Computed values

| compound | space group | case | method | surface energy σ [J/m^2] |
|---|---|---|---|---|
| MgRuO4 | P2/c | (110) surface, ending in 2 O (out of 3 O) over O (out of 3 O) and O | r2SCAN | 0.85 |
| molybdenum hemicarbide | Pnnm | (100) facet, terminated by half a plane of C over 2 Mo | r2SCAN | 3.04 |
| CrSnGeO6 | P42nm | (100) facet, terminated by 2 O over O | r2SCAN+U | 1.21 |
| NdCo12B6 | R-3m | (10-11) facet, terminated by half a plane of Nd over 2 Co | r2SCAN | 2.53 |
| MnSn2 | I4/mcm | (100) surface, ending in Sn over Mn | r2SCAN | 0.93 |
| Mo3N2 | R-3m | (01-12) facet, terminated by N over Mo | r2SCAN | 2.78 |
| CuSeO4·5H2O | P-1 | (01-1) facet, terminated by O (out of O2H) over H, OH, OH (out of O2H) and OH | r2SCAN+rVV10 | 0.31 |
| ordered SnSe1.5S0.5 | P-1 | (-111) facet, terminated by 2 Se over 2 Sn | r2SCAN+rVV10 | 0.36 |